DFT results

| compound | method | distance to the nearest Pd atom (at the easiest hop's saddle) [Å] | height above the clean surface's outermost atom (at the easiest hop's saddle) [Å] | Bader charge (at the easiest hop's saddle) [e] | magnitude of its Hirshfeld spin moment (at the easiest hop's saddle) [μB] |
|---|---|---|---|---|---|
| single Ga adatom on the Pd(100) surface | GGA-PBEsol | 2.37 | 1.91 | 0.50 | 0.00 |